Calculated properties

optB88-vdW run on NbTi4Zr2N7 (space group R-3m), O(N) center (site 2 of 4), O doping level: 14.3% finished: density of states within about 0.4 eV of the Fermi level = 0.444 states/eV per atom
LDA run on MgZrNi2 (space group Fm-3m) (remark: doubtful: it includes the strain energy of another functional's geometry) finished: energy of formation = -0.3 eV/atom
PET-MAD-S 1.6 (machine-learned potential) run on Ti3NbZr2Ge2Si (space group Amm2) finished: energy of formation = -0.8 eV/atom
HSE06+D3(BJ) run on VHfS2Se2 (space group Pm), atomically thin sheet, layer number N = 1 (remark: doubtful) finished: work function = 6.2 eV
HSE06 run on CuNiMg2 (space group Fm-3m), (110) facet, 8.7 Å slab (remark: doubtful: it includes the strain energy of another functional's geometry) finished: surface energy = 1.1 J/m2
HSE06 run on AlMoWTi (space group F-43m), Va(W)[0] center, 32-atom host supercell finished: density of states within about 0.4 eV of the Fermi level = 0.566 states/eV per atom
PBEsol run on Ga3Al3Zn2Ti4 (space group Cm) finished: calculated band gap = 0.0 eV
r2SCAN run on TaTi2Si2 (space group P4/mbm) finished: energy of formation = -0.8 eV/atom
LDA run on CuPdAsO (space group P4/nmm), (100) facet, 3.9 Å slab finished: work function = 5.4 eV
r2SCAN run on BaPdAg2 (space group R-3m), (10-10) surface, 8.0 Å film finished: mean distance to the nearest neighbour = 2.804 Å, distance between the film's outermost nuclei = 9.015 Å, shortest distance between two atoms = 2.670 Å
MS-PBEl run on VMgGe (space group P4/nmm) finished: density of states within about 0.4 eV of the Fermi level = 0.559 states/eV per atom
r2SCAN+D3(BJ) run on WReSSe3 (space group Pmn21), sheet, 2 layers (remark: doubtful: the cells may differ in a second way, such as a distortion that only some of them made, so their differences needn't come from the stated change) finished: work function = 4.4 eV
optB88-vdW run on Zr3Mo3N4 (space group R32) finished: density of states within about 0.4 eV of the Fermi level = 0.517 states/eV per atom
HSE06 run on NiPdFe3Mn (space group Pm), Co(Pd) center, site fraction 1/6 finished: density of states within about 0.4 eV of the Fermi level = 0.291 states/eV per atom, spin polarisation near the Fermi level = -20.42 %
PBEsol run on AlCr5 (space group P4/mmm), (101) facet, 8.2 Å slab (remark: doubtful) finished: calculated band gap = 0.0 eV
HSE06 run on GaNi4Sc4Si3 (space group P2/m) finished: volume = 14 Å³/atom